Calculated properties

GGA-PBEsol run on tetragonal CoFePt (I4mm) finished: bulk modulus = 231 GPa
r²SCAN run on orthorhombic S4SbSc8Ta (Amm2) finished: bulk modulus = 82 GPa
MACE-MPA-0 (machine-learned potential) run on tetragonal AlCrMn2 (P4/mmm) finished: bulk modulus = 135 GPa
EAM (force field) run on tetragonal AuCuPd4Pt2 (I4/mmm) finished: bulk modulus = 218 GPa
PET-OMat-S+D3(BJ) (machine-learned potential) run on tetragonal BrCl4Cs2HfI (I4mm) finished: bulk modulus = 12 GPa
rev-vdW-DF2 run on As2PS6 (P-31m) finished: bulk modulus = 31 GPa
r²SCAN run on CsCl-type RhY finished: bulk modulus = 117 GPa
MACE-MPA-0 (machine-learned potential) run on orthorhombic Hg3MgSeTe3 (Pmm2) finished: bulk modulus = 36 GPa
GGA-PBEsol run on Mg3Ag2Ga9 (C2/m) finished: bulk modulus = 67 GPa
PET-OMat-S (machine-learned potential) run on tetragonal Ru4ScSn3 (I4/mmm) finished: bulk modulus = 172 GPa
r2SCAN+rVV10 run on trigonal Br6Mg2Mn (P-31m) finished: bulk modulus = 22 GPa
GGA-PBEsol run on monoclinic Mg2O7V2 (C2/m) finished: bulk modulus = 111 GPa